First-principles data

According to r²SCAN, the (010) surface of Mn2GeS4 (Pnma) (ending in half a plane of Mn over S) has a filled surface-state position with respect to the VB maximum of 0.17 eV, an energy separation of unfilled surface states below the conduction-band bottom of 0.26 eV and an isotropic part of the surface stress tensor (positive for tension) of -0.2 N/m. According to r²SCAN, the (11-20) facet of BaTa2O3(PO4)2 (R-3m, rhombohedral) (outermost layer half a layer of O, subsurface BaTa2O5P2) has a filled surface-state position with respect to the VB maximum of 0.36 eV and an isotropic part of the surface stress tensor (positive for tension) of 1.9 N/m. According to r2SCAN+U, the (1 0 -1) facet of VP2O7 (P21, monoclinic) (outermost layer O (out of 3 O), subsurface O, P2O, 2 O (out of 3 O) and O) has a filled surface-state position with respect to the VB maximum of 0.38 eV and an isotropic part of the surface stress tensor (positive for tension) of -0.1 N/m. According to r2SCAN+U, the (2 1 1) facet of Er2Mn2O7 pyrochlore (outermost layer half a layer of ErMn, subsurface 2 O) (remark: 4f levels left out) has a filled surface-state position with respect to the VB maximum of 0.87 eV and an isotropic part of the surface stress tensor (positive for tension) of -0.5 N/m.